DFT results

Calculations on BaPdBi (P213) with DFT-PBEsol yield a volume per atom of 31.1 Å^3/atom.